Calculated properties

DFT (r2SCAN) run on Al1 Cd1 Cu1 Te3 (1 1 -2) surface (Cm) finished: surface energy σ = 0.38 J m-2
DFT (r2SCAN) run on Cu7 Si1 (1 1 1) surface (Fm-3m) finished: surface energy σ = 1.43 J m-2